With r²SCAN, we obtain for the 119Sn Mössbauer spectrum of Y6SnSi2 (Immm) a mean isomer shift against CaSnO3 or SnO2 of 1.75 mm/s.